Calculated properties

Compound; Symmetry; Case; Functional; Result
Co2SbAsS2; P21; +1% uniaxial strain along [001]; DFT (PBEsol); lowest Γ-point phonon frequency excluding acoustic modes (imaginary reported as negative) 122.8 cm^-1
Ba4C2CuNaO10; I-42m; 12 GPa; r2SCAN meta-GGA; "lowest Γ-point phonon frequency excluding acoustic modes (imaginary reported as negative) 27.02 cm^-1; average high-frequency dielectric constant 3.675; direction-averaged n(0) 1.917; optical birefringence (extraordinary minus ordinary) -0.054"
LaRh2Si2N; I4/mmm; +3% biaxial strain in the (100) plane; r2SCAN meta-GGA; lowest Γ-point phonon frequency excluding acoustic modes (imaginary reported as negative) 96.90 cm^-1
BrCsI3OTa; P1; -; r2SCAN+D3(BJ); "lowest Γ-point phonon frequency excluding acoustic modes (imaginary reported as negative) 37.76 cm^-1; average high-frequency dielectric constant 4.633; direction-averaged n(0) 2.152"
BaAg2As2; I4/mmm; on the lattice of BaAg2Si2; SevenNet-l3i5 (machine-learned potential); lowest Γ-point phonon frequency excluding acoustic modes (imaginary reported as negative) -45.79 cm^-1
BBr2Ca2O3Rb; R32; -; SevenNet-l3i5 (machine-learned potential); lowest Γ-point phonon frequency excluding acoustic modes (imaginary reported as negative) 21.29 cm^-1
CdSe2Sn; P4/mmm; -; rVV10; lowest Γ-point phonon frequency excluding acoustic modes (imaginary reported as negative) 39.97 cm^-1
CuPt2Zn; P4/mmm; -; DFT-LDA; lowest Γ-point phonon frequency excluding acoustic modes (imaginary reported as negative) 102.7 cm^-1
Ca4N2Se; Cmcm; -; r2SCAN meta-GGA; "lowest Γ-point phonon frequency excluding acoustic modes (imaginary reported as negative) 77.55 cm^-1; average lattice thermal conductivity at 300 K 2.801 W/m-K; mean κ_lat of the monoisotopic crystal at T = 300 K 2.827 W/m-K"
Nb2Ru; P-3m1; at 4 GPa; DFT (PBEsol); lowest Γ-point phonon frequency excluding acoustic modes (imaginary reported as negative) 171.2 cm^-1
Pb3SnO; Pm-3m; on the lattice of Ca3SnO; r2SCAN meta-GGA; lowest Γ-point phonon frequency excluding acoustic modes (imaginary reported as negative) 37.57 cm^-1
NaSnH; P21/m; -; PBEsol+SOC; lowest Γ-point phonon frequency excluding acoustic modes (imaginary reported as negative) 82.90 cm^-1
GaPTa; P4/nmm; at the lattice parameters of TaSiP; DFT (PBEsol); lowest Γ-point phonon frequency excluding acoustic modes (imaginary reported as negative) 97.74 cm^-1
Al2Ga2N5Sc; R3m; (0001) biaxial strain, ε∥ = +1%, ε⊥ = 0; DFT (PBEsol); lowest Γ-point phonon frequency excluding acoustic modes (imaginary reported as negative) 67.10 cm^-1
Zn4Cu; I4/mmm; -; r2SCAN meta-GGA; lowest Γ-point phonon frequency excluding acoustic modes (imaginary reported as negative) 75.10 cm^-1
Cs2CdZnF6; Fm-3m; -; PBEsol+U; lowest Γ-point phonon frequency excluding acoustic modes (imaginary reported as negative) 79.07 cm^-1